First-principles data

1. amorphous form of InGaZnO4, Ga atom (neighbours O at 1.82, 1.82, 1.87 and 1.89 Å; nearest metal Ga at 2.93 Å; 2.61 Å from the defect) at interstitial H (charge +1; as a hydroxyl; nearest metals Ga at 2.4 Å, Zn at 2.6 Å, Ga at 2.6 Å, Ga at 3.1 Å and Zn at 3.1 Å): r2SCAN ΔSCF (remark: not checked against measurements; a learned potential made the glass; without the cell's charged background, about 0.2 eV higher per unit of positive charge) XPS chemical shift ΔEb of the Ga 2p level relative to its mean in the defect-free film 0.48 eV